formula, symmetry, case, theory, result, measured
LaRu4B4, P4_2/n, -, DFT-r2SCAN, density 8.54 g/cm³; energy above competing phases 10 meV/atom; cohesive energy 6.51 eV/atom; states at Fermi level 0.72 per eV per atom, -
Sc5PS4, Immm, -, r²SCAN+rVV10, density 3.59 g/cm³; energy above competing phases 8 meV/atom; cohesive energy 5.78 eV/atom; states at Fermi level 0.47 per eV per atom, -
GdNi3ZnB, P6/mmm, -, DFT-r2SCAN, density 8.82 g/cm³; energy above competing phases -56 meV/atom; cohesive energy 4.77 eV/atom; states at Fermi level 0.35 per eV per atom, -
KLa2Se3, P-3m1, -, r²SCAN+rVV10, density 5.04 g/cm³; energy above competing phases 16 meV/atom; cohesive energy 5.05 eV/atom; states at Fermi level 0.31 per eV per atom, -
Pb16AuZr15O48, P1, -, DFT-r2SCAN, density 8.10 g/cm³; energy above competing phases 62 meV/atom; cohesive energy 5.94 eV/atom, -
NbCrSi, P-62m, -, DFT-PBEsol, density 7.00 g/cm³; energy above competing phases 31 meV/atom; states at Fermi level 0.55 per eV per atom, "density = 6.6 g/cm³ (Fe2P type, direct density measurement)"
Ga4Al2O9, C2/m, -, DFT-r2SCAN, density 5.24 g/cm³; energy above competing phases 5 meV/atom; cohesive energy 5.40 eV/atom, -
double perovskite Gd2ZnTiO6, -, -, r²SCAN+U+rVV10, density 7.53 g/cm³; energy above competing phases -7 meV/atom, -
Nb2Mo2AlC3, P3m1, no spin, DFT-r2SCAN, density 7.35 g/cm³; cohesive energy 6.72 eV/atom; states at Fermi level 0.445 per eV per atom, -
ScAsO3, Pnma, -, DFT-r2SCAN, density 4.68 g/cm³; energy above competing phases 80 meV/atom; cohesive energy 5.57 eV/atom, -
Sr3Zr2O7, Ccce, -, DFT-r2SCAN, density 5.22 g/cm³; energy above competing phases 16 meV/atom; cohesive energy 6.53 eV/atom, -
BaFeF4, Cmc2_1, -, r²SCAN+U, density 4.88 g/cm³; energy above competing phases -4 meV/atom, density = 4.74 g/cm³
AgCuCdSiTe4, I-4, -, DFT-r2SCAN, density 5.75 g/cm³; energy above competing phases 10 meV/atom; cohesive energy 2.92 eV/atom, -
ZrCoNi, Imma, -, DFT-r2SCAN, density 8.36 g/cm³; energy above competing phases 61 meV/atom; cohesive energy 5.31 eV/atom; states at Fermi level 0.85 per eV per atom, -
CeCuGeH, P-3m1, -, DFT-HSE06, density 7.08 g/cm³; energy above competing phases 52 meV/atom, -
ZrTi2O6, Pbcn, -, DFT-r2SCAN, density 4.95 g/cm³; energy above competing phases 0 meV/atom; cohesive energy 7.03 eV/atom, density = 4.77 g/cm³ (srilankite)